HSE gives Sc4Se3STe2 in C2 (+1% biaxial strain in the (010) plane) an atomic volume of 26.8 Å3/atom.
r²SCAN gives CaGe2Ni2 in I4/mmm an atomic volume of 16.4 Å3/atom.
GGA-PBEsol gives CrWCl4F2 in P-1 an atomic volume of 19.5 Å3/atom.
HSE12s predicts that CoGaMn in I4mm (remark: doubtful) has an atomic volume of 14.9 Å3/atom.
r²SCAN gives NbTaZn2 in P4/mmm an atomic volume of 15.8 Å3/atom.
r²SCAN predicts that HfTi2Zn3 in P4/mmm has an atomic volume of 16.0 Å3/atom.
r²SCAN predicts that cubic CdO2 in Pa-3 (-1.2% biaxial strain in the (110) plane) has an atomic volume of 12.4 Å3/atom.
MS-PBEl gives AsNb4P3 in Pmm2 an atomic volume of 16.2 Å3/atom.